| formula | symmetry | functional | result |
|---|---|---|---|
| Cd2MgBeS2Se2 | Pm | r2SCAN meta-GGA | mean distance from Be to its 4 nearest neighbours 2.275 Å; mean distance from Mg to its 4 nearest neighbours 2.512 Å |
| Mg3BeP2N6 | P1 | r2SCAN meta-GGA | mean distance from Be to its 4 nearest neighbours 1.819 Å |